BaNiGe, (001) thin film, roughly 8 angstroms thick, using the ordered phase's crystallographic axes, outermost germanium atoms replaced by silicon; HISS; work function: 4.08 eV
Co3Pt5(110) slab [#123], film 3.8 angstroms in thickness; r2SCAN+SOC; work function: 5.30 eV